MgBe$_2$S$_3$ [Cmc2$_1$, #36] by r²SCAN+rVV10 → V/N 16.7 Å3/atom
TiVW2C4 [R-3m] by DFT-r2SCAN → V/N 10.0 Å3/atom
SrZnGe [P6$_3$/mmc, #194] by DFT-r2SCAN → V/N 24.4 Å3/atom
Cs$_4$Sr(SH)$_3$(SeH)$_3$ [R3c, #161] by DFT-HSE06 → V/N 30.1 Å3/atom
Ac$_2$FeGaO$_6$ [R32, #155] by DFT-r2SCAN → V/N 12.5 Å3/atom
MgSnS$_2$ [Cmc2$_1$, #36] by HSE06+D3 → V/N 23.3 Å3/atom
MgZnTe$_2$ [I-42d, #122] by HSE06+D3 → V/N 29.7 Å3/atom
La2AuAs4 [Pm] by DFT-r2SCAN → V/N 24.8 Å3/atom
BaSn12Te13 [R-3] by r²SCAN+rVV10 → V/N 32.6 Å3/atom
La$_3$ScS [P4/nmm, #129] by r²SCAN+rVV10 → V/N 30.6 Å3/atom
HgBeO$_2$ [I-4m2, #119] by r²SCAN+rVV10 → V/N 11.9 Å3/atom
Pd16AlBi7 [P4/mmm, #123] by DFT-r2SCAN → V/N 18.1 Å3/atom
Ta$_3$Be$_2$Si [Fd-3m, #227] by DFT-r2SCAN → V/N 13.7 Å3/atom
NaMg2GaTe4 [I-42m] by r²SCAN+rVV10 → V/N 33.6 Å3/atom
LiTl2In3F12 [P21/c] by r²SCAN+rVV10 → V/N 15.2 Å3/atom
LiBiSe$_2$ [P-3m1, #164] by r²SCAN+rVV10 → V/N 24.1 Å3/atom
Cs$_3$SbO$_4$ [Pnma, #62] by DFT-r2SCAN → V/N 25.6 Å3/atom
BAs$_3$N [P1, #1] by DFT-r2SCAN → V/N 23.1 Å3/atom
Fe9Ni16Hg4Bi [P4/mmm] by DFT-r2SCAN → V/N 14.0 Å3/atom
Cs$_5$H$_4$ [P-3m1, #164] by r²SCAN+rVV10 → V/N 37.2 Å3/atom
TaWTe [P4/nmm, #129] by r²SCAN+rVV10 → V/N 20.6 Å3/atom
Zr$_3$Hg$_2$CN [R3m, #160] by DFT-r2SCAN → V/N 16.8 Å3/atom
BiInO$_4$ [P2/c, #13] by DFT-r2SCAN → V/N 13.1 Å3/atom
Th$_3$IrIn$_5$ [P-62m, #189] by DFT-r2SCAN → V/N 25.7 Å3/atom